{"compound": "orthorhombic LuOsB2 (lutetium osmium boride)", "space_group": "Pnma, no. 62", "system": "at the r2SCAN equilibrium geometry, lattice constants ordered b < a < c", "method": "r2SCAN + SOC + Boltzmann transport with a constant mean free path", "remark": "not checked against measurements", "transverse orbital magnetoresistance Δρ/ρ (averaged over three axes, with field times mean free path at 100 T nm) [%]": 2.2, "transverse orbital magnetoresistance Δρ/ρ (averaged over three axes, with field times mean free path at 1000 T nm) [%]": 71, "longitudinal orbital magnetoresistance Δρ/ρ (averaged over three axes, with field times mean free path at 100 T nm) [%]": 0.59, "longitudinal orbital magnetoresistance Δρ/ρ (averaged over three axes, with field times mean free path at 1000 T nm) [%]": 9.5}